First-principles data

According to rev-vdW-DF2, the reaction Ni(Me-amd)2* → Ni(Me-amd)* + Me-amd* on Al/Ni-terminated NiAl(110) precovered with 5.5 C2H5 per nm² (1.64 nm² cell, Me-amd: N,N'-dimethylacetamidinate) (remark: this method missed its lab check on clean surfaces' barriers; the barrier may be far too high, as the path may not begin at the reactant's lowest pose; counts from the reactant's rearranged layer; the top may be too high, as its layer is in a higher form than the reactant's; the search may have missed a lower arrangement of the layer; the barrier may be far too high, as the top wasn't joined to the reactant; getting through the layer probably has a higher barrier; no saddle, as the path falls straight to the products) has an energy of the proposed path's top relative to the gas-phase reactant of 0.22 eV.
According to rev-vdW-DF2, the reaction MoOCl4* → MoOCl3* + Cl* on Si-terminated Mo3Si(110) precovered with 5.9 CH3 per nm² (1.35 nm² surface supercell) (remark: this method missed its lab check on clean surfaces' barriers; the layer rearranges into a higher form than its reference, and a lower one may exist; no saddle, and the path may rise further) has an energy of the proposed path's top relative to the gas-phase reactant of -2.24 eV.